Computed values

formula, space group, theory, direct absorption at 589 nm [per μm], efficiency of an ideal solar cell 0.5 μm thick by direct absorption [%]
Fr2Pb2O3, I213, r2SCAN shifted to the HSE06 gap + SOC, 1.4, 20.4
Zn8Se7S, F-43m, r2SCAN shifted to the HSE06 gap, 0.00, 12.1
NaBa2CuH6, Fm-3m, r2SCAN shifted to the HSE06 gap, 5.2, 25.2
Rb2MnCl6, Fm-3m, r2SCAN+U+rVV10 shifted to the HSE06 gap, 0.014, 12.0
TaFeRuAl, F-43m, r2SCAN shifted to the HSE06 gap, 32, 27.7
quadruple perovskite TmCu3Fe4O12, -, r2SCAN+U shifted to the HSE06 gap, 4.4, 22.0
Ra2RhNbO6, Fm-3m, r2SCAN shifted to the HSE06 gap, 0.00, 5.0
Fr2LiAmI6, Fm-3m, r2SCAN+rVV10 shifted to the HSE06 gap, 9.5, 26.6
Cs2BiPaO6, Fm-3m, r2SCAN shifted to the HSE06 gap, 0.00, 10.3
HfFeRuGe, F-43m, r2SCAN shifted to the HSE06 gap, 14, 32.0
Sr2CoTiO6, Fm-3m, r2SCAN+U shifted to the HSE06 gap, 0.050, 13.0
K2PaOsO6, Fm-3m, r2SCAN shifted to the HSE06 gap, 0.00, 5.7
PtBe5, F-43m, r2SCAN shifted to the HSE06 gap, 36, 3.7
cubic barium hafnium sulfide, -, r2SCAN+rVV10 shifted to the HSE06 gap, 5.0, 17.7
Rb4U3SnO12, Im-3m, r2SCAN shifted to the HSE06 gap, 0.00, 3.3
full-Heusler Fe2VAl, -, r2SCAN shifted to the HSE06 gap, 17, 18.6
half-Heusler NbIrGe, F-43m, r2SCAN shifted to the HSE06 gap, 4.9, 13.7
bismuth platinate pyrochlore, -, r2SCAN shifted to the HSE06 gap + SOC, 0.17, 14.1
La2NiMnO6 (lanthanum nickel manganite), Fm-3m, r2SCAN+U shifted to the HSE06 gap, 0.00, 1.2
Mg6Bi2AsN, Fm-3m, r2SCAN shifted to the HSE06 gap, 26, 22.9
half-Heusler VRuSb, F-43m, r2SCAN shifted to the HSE06 gap, 79, 16.6
BaPaO3, Pm-3m, r2SCAN shifted to the HSE06 gap, 7.1, 20.9
type-II clathrate Si, Fd-3m, r2SCAN shifted to the HSE06 gap, 0.22, 11.4
Sc3Ag3Sb4, I-43d, r2SCAN shifted to the HSE06 gap, 93, 20.2